Calculated properties

Formula & Symmetry & Theory & Result \\
\hline
MgAlPO & Pca2$_{1}$ & r²SCAN+rVV10 & density 2.61 g/cm³; energy above competing phases 117 meV/atom; cohesive energy 4.75 eV/atom \\
Ca3C3Te & P-6m2 & r²SCAN+rVV10 & density 3.33 g/cm³; cohesive energy 5.25 eV/atom \\
RuIrTaSe6 & C2/m & r²SCAN+rVV10 & density 8.09 g/cm³; energy above competing phases 50 meV/atom; cohesive energy 4.95 eV/atom \\
Fe$_{2}$Rh$_{3}$Si & R$\bar{3}$m & r²SCAN & density 9.28 g/cm³; energy above competing phases 40 meV/atom; cohesive energy 5.50 eV/atom; states at Fermi level 0.54 per eV per atom \\
CdAlBiSe & P3m1 & r²SCAN+D4 & density 5.89 g/cm³ \\
Mn(N2H4)(SO4) & Pccn & r²SCAN & density 2.67 g/cm³; energy above competing phases 117 meV/atom; cohesive energy 4.00 eV/atom \\
Ag5SbPON & Pmma, orthorhombic & r²SCAN+rVV10 & density 7.22 g/cm³; energy above competing phases 276 meV/atom; cohesive energy 3.48 eV/atom; states at Fermi level 0.23 per eV per atom \\
Li$_{6}$Cu$_{5}$AuAs$_{2}$OCl$_{2}$ & P4/mmm & SCAN & density 5.52 g/cm³; states at Fermi level 0.20 per eV per atom \\
Sc$_{3}$Si$_{4}$Bi$_{3}$ & P2/m & r²SCAN+rVV10 & density 6.32 g/cm³; energy above competing phases 62 meV/atom; states at Fermi level 0.32 per eV per atom \\
NiBeSi & Pnma & r²SCAN & density 5.24 g/cm³; energy above competing phases 115 meV/atom; cohesive energy 4.66 eV/atom; states at Fermi level 0.14 per eV per atom \\
CaTiVCoCu & Cmcm & r²SCAN & density 4.95 g/cm³; energy above competing phases 196 meV/atom; cohesive energy 4.02 eV/atom; states at Fermi level 0.59 per eV per atom \\
Ti$_{4}$O$_{3}$N$_{2}$ & C2/m & r²SCAN & density 4.98 g/cm³; energy above competing phases -1 meV/atom; cohesive energy 6.72 eV/atom; states at Fermi level 0.30 per eV per atom \\